First-principles data

According to HSE06 (on a learned potential's structures, which DFT didn't relax again where its forces were small, with any size correction from that potential's own relaxations, and in HSE06's lattice), CaTi2O4 (calcium titanium oxide) [Cmcm] (ion: Li, by: interstitial, directions: 1) has a HSE06 migration barrier of interstitial Li along the lowest-energy path of 2.07 eV.